{"formula": "Sr3Al2O6", "sg": "R32", "xc": "r²SCAN0", "net magnetization [μB/atom]": 0.00}
{"formula": "Cs2LiVO4 (010)", "sg": "Cmc21", "xc": "r²SCAN+rVV10", "semilocal EA [eV]": -0.12, "ionization potential (semilocal DFT) [eV]": 4.30}
{"formula": "AgCdInS3", "sg": "Cc", "xc": "HSE06+D3", "formation energy [eV/atom]": -0.59}
{"formula": "Mg2CdO3", "sg": "P-3m1", "xc": "a search for surface states (r²SCAN)", "calculated in-gap extent of unoccupied surface states below the bulk CBM [eV]": 0.23, "calculated extent of occupied surface states into the band gap [eV]": 0.00, "calculated energy range of the band gap covered by surface states [eV]": 0.23}
{"formula": "Ga2Te2S", "sg": "Imm2", "xc": "r²SCAN+rVV10", "V/N [Å3/atom]": 28.3}
{"formula": "SbTe", "sg": "Fm-3m", "xc": "r²SCAN+rVV10", "formation energy [eV/atom]": 0.03}
{"formula": "orthorhombic perovskite NaZnF3", "xc": "DD-r²SCANH with spin-orbit coupling", "DD-r²SCANH direct–fundamental gap difference Eg,dir − Eg [eV]": 0.00}
{"formula": "Mn2V3O8", "sg": "C2/m", "xc": "hybrid DFT (HSE06)", "calculated minimum direct band gap [eV]": 2.60, "mass per unit volume [g cm⁻³]": 4.56, "decomposition energy ΔEd (compound minus competing phases) [meV atom⁻¹]": 26}
{"formula": "Mg3Hg12RuS16 (001)", "sg": "Fmm2", "xc": "r²SCAN+rVV10", "γ_surf [J/m^2]": 0.51}
{"formula": "CoSb2O6", "sg": "P42/mnm", "xc": "DFT (r2SCAN)", "net magnetization [μB/atom]": 0.00}
{"formula": "Ti3MoIr", "sg": "Cmcm", "xc": "DFT (r2SCAN)", "maximum atomic magnetic moment μ_max [Bohr magnetons]": 0.50, "saturation magnetization [T]": 0.00, "abs(P(EF)) [%]": 0.00, "energetic preference for ferromagnetism over the lowest-lying alternative ordering [meV per magnetic atom]": -6}
{"formula": "LaMnGe2", "sg": "P21/m", "case": "elements: metals", "xc": "DFT (r2SCAN)", "minimum swap energy ΔE_swap over pairs of unlike atoms [eV]": 1.08}